DFT results

Compound, Symmetry, Case, Theory, Least pitch of two waveguides at 450 nm [nm]
Ba3 Nb4 O18 Pb3 Ti1, R3m, -, "MPB, on r2SCAN with the gap of HSE06", 541
magnesium titanium tantalum oxide MgTi2Ta2O10, P42/mnm, "gap: G0W0, wavelength: 450, height: 90", "MPB, on r2SCAN with the gap of G0W0@r2SCAN", 599
BiNbO4, P2/c, -, "MPB, on r2SCAN with the gap of HSE06", 458
PbBi4Mg2Ti3O15, P1, -, "MPB, on r2SCAN with the gap of HSE06", 586